MS-B86bl predicts that the (010) surface of plutonium (Pu) (space group No. 70) (thickness t = 4.1 Å) has a computed band gap Eg of 0.00 eV. When bulk Pu (γ, orthorhombic, Fddd) is measured, the band gap is 0 eV (metallic, no gap).
v2-sregTM predicts that ordered Pb2CdTe1.5Se1.5 (space group No. 5) has a computed band gap Eg of 0.50 eV.